IrRhNi₂Al₄ intermetallic (space group R3̄m) | GGA-PBEsol | lowest Γ-point phonon frequency excluding acoustic modes (imaginary reported as negative): 94.74 cm^-1